Simulation summary

CsGeBr2Cl [Cm], (010)-oriented surface, 12.0-Å-thick slab by r²SCAN → avg. NN distance rNN 2.688 Å, extent of the slab's atomic coordinates along the surface normal 11.27 Å, shortest nearest-neighbor distance 2.323 Å
AgCuGa2O4 [P-6m2], (11-20)-oriented surface, 7.5-Å-thick slab by PBEsol → avg. NN distance rNN 1.901 Å, extent of the slab's atomic coordinates along the surface normal 6.089 Å, shortest nearest-neighbor distance 1.824 Å
InGaSTe [Pmn21], (100) surface, 8.2 Å film by PBEsol → avg. NN distance rNN 2.579 Å, extent of the slab's atomic coordinates along the surface normal 7.542 Å, shortest nearest-neighbor distance 2.491 Å
HfTiO4 [P2/c], (001) surface, 5.1 Å film by PBE → avg. NN distance rNN 1.922 Å, extent of the slab's atomic coordinates along the surface normal 3.585 Å, shortest nearest-neighbor distance 1.814 Å
RuZnB4 [Pmm2], (110)-oriented surface, 7.3-Å-thick slab by PBE → avg. NN distance rNN 1.833 Å, extent of the slab's atomic coordinates along the surface normal 5.560 Å, shortest nearest-neighbor distance 1.620 Å
TlGaTeS [R3m], 2D slab, 2 layers thick by PBE+D3(BJ) → avg. NN distance rNN 2.604 Å, thickness between the outermost atoms 13.50 Å, mean spacing of neighbouring layers 8.229 Å
scheelite-type ZrSiO4, (001)-oriented surface, 5.3-Å-thick slab by PBE → avg. NN distance rNN 1.747 Å, extent of the slab's atomic coordinates along the surface normal 4.327 Å, shortest nearest-neighbor distance 1.678 Å
Rh3Al [P63/mmc], (0001) surface, 6.5 Å film by r²SCAN → avg. NN distance rNN 2.622 Å, extent of the slab's atomic coordinates along the surface normal 4.252 Å, shortest nearest-neighbor distance 2.616 Å